With r²SCAN+rVV10, we obtain for Cu2CrS4 in I-42m a 11 component of the elastic stiffness tensor in Voigt notation of 122 GPa, a 12 component of the elastic stiffness tensor in Voigt notation of 19.9 GPa, a 13 component of the elastic stiffness tensor in Voigt notation of 14.0 GPa, a 33 component of the elastic stiffness tensor in Voigt notation of 33.1 GPa, a 44 component of the elastic stiffness tensor in Voigt notation of 13.1 GPa and a 66 component of the elastic stiffness tensor in Voigt notation of 24.2 GPa.
With DFT (r2SCAN), we obtain for Ta3GaC2 in P6_3/mmc a 11 component of the elastic stiffness tensor in Voigt notation of 465 GPa, a 12 component of the elastic stiffness tensor in Voigt notation of 134 GPa, a 13 component of the elastic stiffness tensor in Voigt notation of 152 GPa, a 33 component of the elastic stiffness tensor in Voigt notation of 392 GPa and a 44 component of the elastic stiffness tensor in Voigt notation of 173 GPa.